Computed values

compound; system; theory; remark; (0/1-) level's depth below the conduction band minimum [eV]; (0/1-) level relative to the valence band maximum [eV]
nitrogen incorporated in place of oxygen in the amorphous InGaZnO4 network; at an O site originally bonded to Ga at 1.91 Å, In at 2.14 Å, In at 2.26 Å, In at 2.33 Å; r2SCAN; "a learned potential made the glass; not checked against measurements, and a related check on crystals missed; a single hole may be bound too weakly; one site in one model"; 0.58; 0.81